Formula  Symmetry  Case  Theory  Remark  Result
Zr2Ti2Ru3N7  R3m  -  r2SCAN meta-GGA  -  atomic volume 10.4 Å³ per atom
C14H8Se2  No. 14  fixed C14H8S2 cell  GW (G0W0@PBEsol)  -  calculated electronic band gap 3.78 eV
ZrNi2Si2  No. 139  (100) in-plane biaxial strain of -1%  rMS-RPBEl  -  D(E) averaged from about 0.2 eV below to about 0.2 eV above EF 0.539 states/eV per atom
WSSe  Pm  +2.25% uniaxial strain along [001], other dimensions held  rev-vdW-DF2  doubtful  electron effective mass 0.52 mₑ
cubic lithium sulfide  -  -  r2SCAN meta-GGA  -  Hill shear modulus 34.40 GPa; E_VRH 80.81 GPa; elastic tensor component C11 86.08 GPa; elastic tensor component C12 19.02 GPa; elastic tensor component C44 35.00 GPa
SbNO  No. 24  -4.5% uniaxial deformation along [001]  r2SCAN meta-GGA  -  atomic volume 19.7 Å³ per atom
Fe2Al  No. 164  -  DFT (PBEsol)  -  bulk modulus K 170 GPa
Ta4Mo3  No. 139  -1% uniaxial deformation along [100]  PET-MAD-S 1.6 (machine-learned potential)  -  atomic volume 16.9 Å³ per atom
Ta3Cu  Cmmm  at 8 GPa  r2SCAN meta-GGA  -  atomic volume 15.9 Å³ per atom
strontium hexafluorotitanate  No. 166  fixed SrCrF6 cell  DFT-LDA  -  elastic tensor component C33 244.1 GPa; elastic tensor component C44 33.50 GPa; ν_VRH 0.328; isotropic aggregate VP 6.228 km/s; vt (polycrystal) 3.154 km/s; Debye temperature from elastic wave velocities 466.5 K
Y4Cu2ZnGa  No. 166  -  DFT (PBEsol)  -  atomic volume 21.1 Å³ per atom
Cs2CrClBr5  No. 107  opposite spins on successive (001) layers  r2SCAN meta-GGA  -  atomic volume 33.3 Å³ per atom
Cs2Tl3I2Br3  No. 12  -  DD-RSH-CAM  -  calculated min. direct gap 4.733 eV
LaBiCu2O4  P-3m1  -  HSE06 hybrid DFT  -  calculated electronic band gap 2.25 eV
Pt8Al  No. 139  -  DFT (PBEsol)  -  atomic volume 14.8 Å³ per atom
Xe  Fm-3m  at 4.5 GPa  DFT-LDA  -  orientationally averaged effective hole mass (harmonic average) 0.764 mₑ
CsKNa2Zn4P4  No. 107  -  WC  doubtful  orientationally averaged effective hole mass (harmonic average) 0.482 mₑ
BaSrHgSi  No. 216  -  BEEF-vdW  without LO-TO splitting  top zone-centre optical mode 138 cm^-1
PrRuSi  No. 129  -  HISS  -  magnetization M 0.82 Bohr magnetons per atom
Ru4Rh3Co  Pm  +0.8% biaxial strain in the (001) plane  r2SCAN meta-GGA  -  D(E) averaged from about 0.2 eV below to about 0.2 eV above EF 0.985 states/eV per atom; spin polarisation in the vicinity of the Fermi level 6.43 %; maximum site-projected spin moment 1.993 Bohr magnetons
TiNiSi4  No. 22  -  vdW-DF  -  D(E) averaged from about 0.2 eV below to about 0.2 eV above EF 0.590 states/eV per atom
La2FeGaC  No. 123  -  r2SCAN meta-GGA  -  magnetization M 0.27 Bohr magnetons per atom
Pd2Ni3In3  No. 189  -  vdW-DF-C09  -  D(E) averaged from about 0.2 eV below to about 0.2 eV above EF 0.492 states/eV per atom
Y2OsNiGe4  Amm2  -  HSE06 hybrid DFT  -  atomic volume 18.5 Å³ per atom